Q: What does HSE06-D3(BJ)//r²SCAN+rVV10 give for the reaction Si-H* + MoOCl4 → Si-(MoOCl4·H)* on Si(110), with one H on each top Si atom (1.25 nm² cell) (remark: r2SCAN+rVV10 missed its lab check on barriers; an electron probably moves on adsorption; its electronic state is in doubt; the path was followed in a higher electronic state)?
A: The ΔE‡ (from the adsorbed state) is 1.03 eV.